{"compound": "MoSSe", "space_group": "P63mc", "method": "vdW-DF-cx", "remark": "doubtful: it includes the strain energy of another functional's geometry", "energy relative to the P3m1 ordering [meV per atom]": -3.654}